{"formula": "pair of neutral Sr and Pb atoms in vacuum", "case": "energies in the center-of-mass system, collision at zero impact parameter, lowest state found", "xc": "scalar-relativistic LDA", "remark": "not checked against measurements", "r_min at 300 eV [Å]": 0.985, "r_min at 1000 eV [Å]": 0.732, "r_min at 3000 eV [Å]": 0.531}